formula & space group & case & theory & density of states N(E) averaged over approximately EF ± 0.2 eV [states/eV per atom] \\
\hline
WMo2 & Fd-3m & on the lattice of WCr2 & DFT-LDA & 0.966 \\
CuAsS & Pmn21, orthorhombic & - & r2SCAN+rVV10 & 0.330 \\